| Formula | Space group | Method | Remark | Energy of mixing from Ti2CrN3 and Ti2WN3 in the Immm structure [meV/atom] |
|---|---|---|---|---|
| Ti4CrWN6 | C2/m | DFT-PBE | doubtful: the cell and its end members may not have kept one structure | 1.616 |